* Ag3Al intermetallic (P63/mmc): r2SCAN meta-GGA root-mean-square Fermi velocity 11.55 10⁵ m/s, plasma frequency along a 7.49 eV, plasma frequency along b 7.49 eV, plasma frequency along c 8.78 eV
* Ni2SbTe (P-6m2): r2SCAN meta-GGA root-mean-square Fermi velocity 5.75 10⁵ m/s, plasma frequency along a 5.54 eV, plasma frequency along b 5.54 eV, plasma frequency along c 5.15 eV
* Ca4PdAu (C2/c): r2SCAN meta-GGA root-mean-square Fermi velocity 4.32 10⁵ m/s, plasma frequency along a 2.78 eV, plasma frequency along b 2.49 eV, plasma frequency along c 2.99 eV
* scandium nickel silicide (Sc2Ni3Si) (R-3m): r2SCAN meta-GGA root-mean-square Fermi velocity 4.73 10⁵ m/s, plasma frequency along a 3.67 eV, plasma frequency along b 3.67 eV, plasma frequency along c 5.82 eV
* Sc2PdAl intermetallic (Fm-3m): r2SCAN meta-GGA root-mean-square Fermi velocity 5.54 10⁵ m/s, plasma frequency along a 5.01 eV, plasma frequency along b 5.01 eV, plasma frequency along c 5.01 eV
* Sc2OsSn intermetallic (P4/mmm): r2SCAN meta-GGA root-mean-square Fermi velocity 7.17 10⁵ m/s, plasma frequency along a 3.72 eV, plasma frequency along b 3.72 eV, plasma frequency along c 4.36 eV
* ZrWTc2 (Fm-3m): r2SCAN meta-GGA root-mean-square Fermi velocity 6.33 10⁵ m/s, plasma frequency along a 4.18 eV, plasma frequency along b 4.18 eV, plasma frequency along c 4.18 eV
* YHfN2 (R-3m): r2SCAN meta-GGA root-mean-square Fermi velocity 9.71 10⁵ m/s, plasma frequency along a 6.13 eV, plasma frequency along b 6.13 eV, plasma frequency along c 6.83 eV
* TaAl intermetallic (P4/mmm): r2SCAN meta-GGA root-mean-square Fermi velocity 7.28 10⁵ m/s, plasma frequency along a 4.92 eV, plasma frequency along b 4.92 eV, plasma frequency along c 6.68 eV
* LuCu4In intermetallic (F-43m): r2SCAN meta-GGA root-mean-square Fermi velocity 5.11 10⁵ m/s, plasma frequency along a 2.01 eV, plasma frequency along b 2.01 eV, plasma frequency along c 2.01 eV
* ordered NiSn0.25Ge0.75 (Imm2): r2SCAN meta-GGA root-mean-square Fermi velocity 6.14 10⁵ m/s, plasma frequency along a 7.03 eV, plasma frequency along b 4.33 eV, plasma frequency along c 4.88 eV
* CaAuP (P63/mmc): r2SCAN meta-GGA root-mean-square Fermi velocity 5.10 10⁵ m/s, plasma frequency along a 1.47 eV, plasma frequency along b 1.47 eV, plasma frequency along c 0.49 eV